First-principles data

compound	symmetry	functional	theoretical band gap with SOC [eV]
Hf4GeC2Bi	P-6m2	DFT-r2SCAN	0.00
ZrSb	P63/mmc	r²SCAN+rVV10	0.00
Ti4GaSnC2	P-6m2	DFT-r2SCAN	0.00
Li2 Pa1 Sc1 Te4	P2/m	r²SCAN+rVV10	0.00
Se2 Sn3 Te1	Immm	r²SCAN+rVV10	0.16
Au1 La1 Rh1	P21/c	DFT-r2SCAN	0.00
As2 Hg2 K1 Rb1	P-3m1	DFT-HSE06	0.14
As2 Mg1 Ra1	Fmm2	DFT-HSE06	0.06
Pd5Sb2	P63cm	DFT-r2SCAN	0.00
Cu1 Ge4 Hf4	C2/m	DFT-r2SCAN	0.00
In3 Se4 Sn1	I4/mmm	r²SCAN+rVV10	0.00
Fe2 Ta1 Te3	P21/m	r²SCAN+rVV10	0.00